InAu4Mg2Y in R-3m, rhombohedral / r2SCAN / unscreened free-electron (Drude) plasma energy 5.64 eV / energy of the lowest-lying plasmon 11.49 eV / plasmonic quality factor −ε1/ε2 at 633 nm 0.62 / solar absorptivity of the opaque material 29 % / visible light transmission (VLT) through a 10 nm film 23 % / width of the photon-energy range with hyperbolic dispersion 0.00 eV